Computed values

Crystal & Theory & Remark & Result \\
\hline
film of ScGe(001) on TiRe(110) & r2SCAN+rVV10 & - & W_sep 3.35 J/m²; d_min (film–substrate) 2.49 Å; contact potential difference -1.03 eV \\
film of NdGa2(0001) on BaMg2Sb2(0001) & r2SCAN+rVV10 & this method failed a lab check: work of separation & W_sep 1.40 J/m² \\
film of Ir(100) on Li3NbO4(100) & r2SCAN+rVV10 & this method failed a lab check: work of separation & W_sep 1.07 J/m² \\
film of monoclinic HfZrO4(10-2) [ferroelectric hafnia (210)] on hexagonal GaN(11-20) & r2SCAN+rVV10 & - & W_sep 1.63 J/m²; d_min (film–substrate) 1.91 Å; interfacial dipole energy -0.364 eV \\
film of RhTe(10-10) on HoHg(100) & r2SCAN+rVV10 & - & W_sep 2.96 J/m²; d_min (film–substrate) 2.80 Å; contact potential difference 1.42 eV \\
film of Ti2AlC(0001) on Hf5Si3(0001) & r2SCAN+rVV10 & - & W_sep 4.02 J/m²; d_min (film–substrate) 2.64 Å; contact potential difference 0.535 eV \\
film of Al(110) on GdGaO3(001) & r2SCAN+rVV10 & this method failed a lab check: work of separation & W_sep 1.93 J/m² \\
I4/mcm CuAl2(110) on R-3c Ga2O3(0001) & r2SCAN+rVV10 & this method failed a lab check: work of separation & W_sep 2.23 J/m² \\
film of Rb3AuO(110) on GaAs(110) & r2SCAN+rVV10 & - & W_sep 0.364 J/m²; d_min (film–substrate) 3.54 Å; interfacial dipole energy -2.52 eV \\
film of TmAu(110) on TiRe(110) & r2SCAN+rVV10 & - & W_sep 3.37 J/m²; d_min (film–substrate) 2.79 Å; contact potential difference -1.27 eV \\
film of Ti3O(0001) on GaSb(111)A & r2SCAN+rVV10 & this method failed a lab check: work of separation & W_sep 2.80 J/m² \\
film of V3Sb(110) on Al(110) & r2SCAN+rVV10 & - & W_sep 4.55 J/m²; d_min (film–substrate) 2.47 Å; contact potential difference -0.351 eV \\
P63/mmc Zr(0001) on P21/c As2S3(010) & r2SCAN+rVV10 & this method failed a lab check: work of separation & W_sep 3.69 J/m² \\
P-6m2 InSe(0001) on Fm-3m PbS(111) & r2SCAN+rVV10 & - & W_sep 0.272 J/m²; d_min (film–substrate) 3.51 Å; interfacial dipole energy 0.658 eV \\
film of La2O2Se(0001) on CaGa4O7(110) & r2SCAN+rVV10 & - & W_sep 1.59 J/m²; d_min (film–substrate) 1.83 Å; interfacial dipole energy -0.861 eV \\
P63/mmc CuS(0001) on P-6m2 ZrTe(11-20) & r2SCAN+rVV10 & - & W_sep 2.24 J/m²; d_min (film–substrate) 2.53 Å; contact potential difference 0.211 eV \\
film of MgAl2O4(111) on NiFe2O4(011) [spinel (111)], lattice match 3 & r2SCAN+rVV10 & - & W_sep 2.40 J/m²; d_min (film–substrate) 1.73 Å; interfacial dipole energy -2.73 eV \\
film of Pt(100) on BaSiO3(001) & r2SCAN+rVV10 & this method failed a lab check: work of separation & W_sep 1.08 J/m² \\
P63/mmc Ti(10-11) on Cm InGa3N4(010) [wurtzite (11-20)] & r2SCAN+rVV10 & this method failed a lab check: work of separation & W_sep 5.00 J/m² \\
Co(0001) on La2SiO5(−101) (X1 oxyorthosilicate structure) & r2SCAN+rVV10 & this method failed a lab check: a work of adhesion's change between two substrates & W_sep 1.05 J/m²; work of adhesion W_ad (at most 2γ_metal) 1.05 J/m²; equilibrium contact angle 126 deg \\
film of Cu(110) on YNiBi(110) & r2SCAN+rVV10 & this method failed a lab check: work of separation & W_sep 2.47 J/m² \\
film of Nb2C(201) on TiTc(100) & r2SCAN+rVV10 & - & W_sep 6.10 J/m²; d_min (film–substrate) 2.00 Å; contact potential difference -0.288 eV \\
film of Bi2Se3(0001) on ZrS3(001) & r2SCAN+rVV10 & - & W_sep 0.290 J/m²; d_min (film–substrate) 3.59 Å; interfacial dipole energy 0.0442 eV \\
film of Ru(0001) on Pd3B(010) & r2SCAN+rVV10 & - & W_sep 3.84 J/m²; d_min (film–substrate) 2.65 Å; contact potential difference 0.639 eV \\
film of Na2S5(110) on CuInSe2(110) & r2SCAN+rVV10 & - & W_sep 0.395 J/m²; d_min (film–substrate) 2.26 Å; interfacial dipole energy -1.30 eV \\
Pnma CaTiO3(001) on I-42d CuGaS2(110), fit 2 & r2SCAN+rVV10 & - & W_sep 1.03 J/m²; d_min (film–substrate) 1.89 Å; interfacial dipole energy -1.35 eV \\
film of MgAl2O4(111) on ScAl3N4(010) [wurtzite (11-20)] & r2SCAN+rVV10 & - & W_sep 2.53 J/m²; d_min (film–substrate) 1.76 Å; interfacial dipole energy -1.59 eV \\
film of ScAl3C3(10-10) on Li2O(111) & r2SCAN+rVV10 & - & W_sep 0.969 J/m²; d_min (film–substrate) 1.86 Å; interfacial dipole energy 2.38 eV \\
film of BaMoO3(100) on NbC(100) & r2SCAN+rVV10 & - & W_sep 1.56 J/m²; d_min (film–substrate) 2.12 Å; contact potential difference -0.443 eV \\
film of BaMgF4(010) on MoSe2(0001) & r2SCAN+rVV10 & - & W_sep 0.304 J/m²; d_min (film–substrate) 3.08 Å; interfacial dipole energy 0.170 eV \\
I-42d CuAlSe2(110) on Cmc21 Sr2Nb2O7(010) & r2SCAN+rVV10 & - & W_sep 0.952 J/m²; d_min (film–substrate) 1.81 Å; interfacial dipole energy 1.57 eV \\
film of Al(110) on V3Si(110), lattice match 3 & r2SCAN+rVV10 & - & W_sep 4.17 J/m²; d_min (film–substrate) 2.49 Å; contact potential difference 0.408 eV \\